Computed values

With TM, we obtain for tetragonal Pt₅InSi in P4/mmm, no. 123 a formation enthalpy of -0.6 eV/atom.

Calculations on tetragonal NaGaGeO₄ in I4̄, no. 82 with GGA-PBEsol (remark: doubtful: two programs disagree under PBEsol) yield a lowest zone-centre optic mode frequency (negative when imaginary) of 128.7 1/cm.

With MACE-MPA-0 (machine-learned potential), we obtain for HfSn3Zr4C2 in Fmmm a Voigt–Reuss–Hill shear modulus of 36.12 GPa, an E_Hill of 96.30 GPa, a νH of 0.333, a polycrystalline longitudinal sound velocity of 4.319 km s⁻¹, a polycrystalline shear wave velocity of 2.161 km s⁻¹ and a Debye temperature derived from elastic moduli of 266.6 K.

With GAM, we obtain for tetragonal CuAgHgSnS₄ in I4̄, no. 82 (remark: doubtful: the gap is so narrow that the bands may be crossed or inverted) a calculated direct gap Eg,dir of 0.093 eV.

Calculations on orthorhombic BaO₄I₂ in Ccce, no. 68 with r²SCAN yield a mean atomic volume of 21 Å³ per atom.

Calculations on rhombohedral In₂Ga₂N₃Sb in R3m, no. 160 (at 8 GPa) with HSE12 yield a calculated band gap Eg of 0.0 eV.

With r²SCAN, we obtain for In3Ga2P2Sb3 in C2 (+0.8% biaxial strain in the (010) plane) a mean atomic volume of 29 Å³ per atom.

Calculations on tetragonal BeSiSb₂ in I4̄2d, no. 122 with r²SCAN yield a mean atomic volume of 25 Å³ per atom.

With GGA-PBEsol, we obtain for trigonal Zn₃Hg₃Se₅Te in P3m1, no. 156 a mean atomic volume of 26 Å³ per atom.

With r²SCAN, we obtain for Ba2MgCdZn2Se6 in C2/m (-0.8% biaxial strain in the (010) plane) a static relative permittivity of 15.

Calculations on triclinic B₅P₂AsBiSb in P1, no. 1 with r²SCAN yield a Bi–neighbour distance averaged over the 4 closest atoms of 2.329 angstrom.

With r2SCAN+SOC, we obtain for HfVC in Pmn21 a formation enthalpy of -0.6 eV/atom.

With MACE-MPA-0+D3(BJ) (machine-learned potential), we obtain for monoclinic As₂Se₃ (-1% uniaxial strain along [001]) (remark: doubtful: it relaxed to a cell whose proportions differ from the given one's by over 8%) a strain energy of 0.574 meV per atom and a tension-positive uniaxial stress of -0.641 GPa.

With HSE06, we obtain for tetragonal Pd₅GaP in P4/mmm, no. 123 a mean atomic volume of 15 Å³ per atom.

Calculations on monoclinic TiPt₂S₃Se₃ in Cm, no. 8 (-2.25% biaxial strain in the (001) plane, other dimensions held) with rVV10 (remark: without LO-TO splitting) yield a highest optical phonon frequency at Γ of 390 1/cm.

With PET-MAD-S 1.6 (machine-learned potential), we obtain for hexagonal Zr₆Si₂P in P6̄2m, no. 189 a lowest zone-centre optic mode frequency (negative when imaginary) of 92.63 1/cm.

Calculations on hexagonal YAg in P6₃/mmc, no. 194 with LDA (remark: without LO-TO splitting) yield a highest optical phonon frequency at Γ of 153 1/cm.

With r²SCAN, we obtain for Ag3BiSe4 in P-43m a mean atomic volume of 28 Å³ per atom.

With r2SCAN+D4, we obtain for orthorhombic Mg₂Zn₃Se₄Te in Imm2, no. 44 (remark: doubtful) a harmonic mean of the directional hole effective masses of 0.672 m0.

With r²SCAN, we obtain for AlBN2 in Pmn21 (+2% biaxial strain in the (100) plane) a maximum first-shell bond length around nitrogen of 1.904 angstrom and an εzz (z normal to the (100) plane) of -0.887 %.

Calculations on rhombohedral Sr₃CuAg₂As₃ in R32, no. 155 (at 4 GPa) with r²SCAN yield a near-Fermi-level density of states (DOS, window half-width ≈ 0.2 eV) of 0.132 states/eV per atom.

With rigid-ion Morse (force field), we obtain for 2H delafossite CuAlO₂ (+2% biaxial strain in the (11-20) plane, other dimensions held) a strain energy of 13.15 meV per atom and a direction-averaged in-plane stress σip (positive for tension) of 10.04 GPa.

With GGA-PBEsol, we obtain for triclinic PbBiVO₅ in P1̄, no. 2 (at 7.5 GPa) a maximum first-shell bond length around oxygen of 2.149 angstrom and a relative volume change of -13.93 %.

Calculations on TiTaMoIr in F-43m with GGA-PBEsol yield a Debye temperature derived from elastic moduli of 396.1 K.